Calculated properties

compound  case  functional  remark  result
p(2×2) buckled-dimer reconstruction of clean Si(100)  band of the symmetric C-H stretch of CH2 bonded to C and N (the lower in wavenumber of 2 such; one mode per cell) at the reacting site after the step Hf(NEtMe)4 → Hf(NEtMe)3* + NEtMe*, slab model with a cell area of 1.2 nm²  PBEsol  not checked against measurements; the product may have lower forms  absolute IR intensity A per cell (E-field perpendicular to the surface) 1.5 km/mol
SiO₂(101) (α-cristobalite, 4.9 single silanols/nm²)  band of the O-H stretch of hydrogen-bonded OH bonded to Hf and Si (one mode per cell) at the reacting site after the step O-H* + HfCl4 → O-HfCl3* + HCl, slab model with a cell area of 1.6 nm²  PBEsol  not checked against measurements; the product may have lower forms; rough, from few k-points  IR band intensity per simulation cell (sum over both field directions parallel to the surface) 870 km/mol
hydroxylated alpha-Al₂O₃ (0001) carrying 15.3 × 10¹⁴ bridging OH/cm²  band of the rock of CH3 bonded to C (the higher in wavenumber of 2 such; 3 modes per cell) at the reacting site after the step O-H* + Hf(MeCp)2Me(OMe) → O-Hf(MeCp)2(OMe)* + CH4, slab model with a cell area of 1.4 nm²  PBEsol  not checked against measurements; the product may have lower forms  absolute IR intensity A per cell (E-field perpendicular to the surface) 18 km/mol
β-phase Si₃N₄ (0001) surface with areal densities of 6.0 NH₂/nm² and 6.0 NH/nm²  band of the rock of CH3 bonded to Si (the highest in wavenumber of 3 such; 2 modes per cell) at the reacting site after the step N-H* + SiMe3Cl → N-SiMe2Cl* + CH4, slab model with a cell area of 1.5 nm²  rev-vdW-DF2  not checked against measurements; the product may have lower forms  absolute IR intensity A per cell (E-field perpendicular to the surface) 2.6 km/mol